1. WMo2Ni2 (C2/m), +2% uniaxial strain along [100]: PBE lattice parameter along the a axis 8.981 Å, unit-cell edge length b 2.626 Å, length of lattice vector c 6.680 Å, ρ 11.65 g/cc, mean nearest-neighbor separation 2.613 Å, shortest Mo–neighbor distance in the first coordination shell 2.609 Å
2. Bi₂Cu₂MgO₈Sr₂ (I4/mmm), at a pressure of 3 GPa: PBE+D3(BJ) lattice parameter along the a axis 3.671 Å, length of lattice vector c 29.88 Å, ρ 7.197 g/cc, mean nearest-neighbor separation 2.133 Å, shortest Cu–neighbor distance in the first coordination shell 1.836 Å, d_max from Cu to its first coordination shell 1.836 Å